Calculated properties

NiPt2Ti2ZrGe3 (space group P1), P1 chemical order, 56% hetero-pairs
functional: PET-OMat-S+D3(BJ) (machine-learned potential)
incompressibility: 158 GPa

RuNi3Nb8 (space group C2/m)
functional: MACE-MPA-0 (machine-learned potential)
arithmetic mean of the Voigt and Reuss shear moduli: 47.45 GPa
aggregate Young's modulus Y (VRH): 131.7 GPa
Voigt-Reuss-Hill Poisson ratio ν_VRH: 0.388
aggregate compressional wave velocity V_P: 5.416 km/s
shear sound speed (polycrystalline): 2.318 km/s
elastic Debye temperature θ_D: 309.6 K

CdHg4S2Se3 (space group Imm2)
functional: PET-OMAD-S (machine-learned potential)
incompressibility: 53 GPa

V4Ta3Hf (space group P4/mmm)
functional: PET-OMat-S (machine-learned potential)
minimum optical phonon frequency ω_min at the Γ point (imaginary modes negative): 79.35 cm^-1